Simulation summary

cubic Ba1 Nb1 O6 Sr1 Zr1 (F-43m, No. 216), neutral Ba vacancy, 40-atom simulation cell, with respect to the elemental phases
functional: PBEsol
energy of formation: 2.59 eV